{"compound": "α-cristobalite SiO2 (101) with a trimethylsiloxy grafting density of 2.4 nm⁻² and a surface OH density of 2.4 nm⁻²", "system": "C atom (in a molecule with no bond to the surface; bonded to 2 H and 2 C) of intact adsorbed Si(nPr)(OMe)3, coverage 0.61 per nm²", "method": "HSE06 ΔSCF on r2SCAN+rVV10 geometries", "remark": "its lab check passed, but had no case like this; one of several forms of this termination", "C 1s BE (vs. E_vac of the adsorbate-free surface, one-point calibration to experiment) [eV]": 290.25}